Simulation summary

According to r2SCAN+rVV10, a wurtzite Al0.67Sc0.33N(0001) thin-film capacitor with its top and bottom W(110) electrodes shorted together (8 cation planes thick, ordered alloy with zigzag chains of the rarer cation, bcc W strained to fit the film, abrupt single-domain model, polarized from bottom to top, with one N moved from the film's outermost layer into the electrode at the bottom interface, one per 83 Å², neutral cell, planes counted from the interface that the polarization points away from) (remark: not checked against measurements) has a layer-resolved out-of-plane cation–anion polar shift (cation layer 7) of 0.51 Å and a layer-resolved out-of-plane cation–anion polar shift (cation layer 8) of 0.55 Å. According to DFT-r2SCAN, an O atom (bonded to 3 In and 1 Ga; 3.87 Å from the defect) at an O vacancy (charge 0; the missing O was bonded to 3 In; nearest metals In at 1.5 Å, In at 2.2 Å, In at 2.6 Å, In at 3.5 Å and Zn at 3.5 Å) in amorphous 5:1:6 indium-gallium-zinc oxide (remark: such values missed their lab check; a learned potential made the glass; includes a lasting rearrangement of the glass; the sign means little, as η is near 1) has a C_Q (e²qQ/h) of ¹⁷O of 1.85 MHz and a quadrupolar asymmetry of 0.94. At the r2SCAN+rVV10 level, polar orthorhombic (Pca21) HfO2 with Sn on 6.25% of the cation sites ((001) film at 0% biaxial strain, one quasi-random Hf30Sn2O64 cell) shows an effective CN of Sn of 6.6, an average first-shell bond length of Sn of 2.116 Å, an effective CN of Hf of 6.8, an average first-shell bond length of Hf of 2.132 Å, an effective CN of O of 3.4 and an average first-shell bond length of O of 2.129 Å. At the HSE06-D3(BJ)//r2SCAN+rVV10 level, the reaction F* + H* → HF(g) (recombinative desorption) at two neighbouring top atoms (Ge-F and Ge-H) on otherwise H-saturated Si(111) (1.15 nm² cell) (remark: r2SCAN+rVV10 missed its lab check on barriers; a state with two lone dangling bonds may have a lower, spin-polarized form) shows a forward activation energy of 1.90 eV, a reverse barrier from the adsorbed products of 0.25 eV and an energetic span of the reaction path, desorption included (largest rise from any state to a later one) of 2.00 eV. At the DFT-r2SCAN level, H_i near the interface of In0.5Ga0.5P grown pseudomorphically on GaAs(001) (4.2 Å into the GaAs from interface 1, bonded to 1 As + 1 Ga at charge +1, bonded to 1 Ga at charge -1) (remark: one site in one model; one charge is only metastable; the same calculation in HSE06 missed its lab check) shows a trap energy E_T − E_V for the +1/0 transition, with respect to the GaAs valence band of 0.93 eV. According to DFT-r2SCAN, titanium at the Σ7 (111) twist grain boundary in fcc Cu (substituting for Cu, 2.58 solute atoms per nm²) (remark: the solute changed the boundary's structure) has a nearest-neighbor Ti-Cu distance (shortest) of 2.49 Å, a Bader charge of the Ti solute of 1.38 e and an additional expansion perpendicular to the boundary plane vs. the clean boundary of 0.06 Å. At the LAK with a full core hole on r2SCAN geometries level, an O atom (neighbours Zn at 1.95 Å (which has 4 O), Zn at 1.97 Å (4 O), In at 2.13 Å (6 O), In at 2.21 Å (6 O)) in amorphous 2:1:1 indium-gallium-zinc oxide (defect-free, quenched sample 5, 1 eV broadening, energy scale calibrated to ZnO's measured peak) (remark: not checked against measurements; a learned potential made the glass) shows a peak absorption cross section at the oxygen K edge (1st peak out of 2) of 1.09 Mb and a σ_abs at O K-edge peak 2 of 2 of 0.88 Mb. At the RPBE level, an ordered substitutional alloy with Mn occupying 1/8 of the Ti sites in titanium(III) nitride (TiN) (No. 225) (neutral Ti7MnN8 cell of symmetry Fm-3m) shows a lattice constant a_avg expressed for the parent unit cell of 4.282 Å.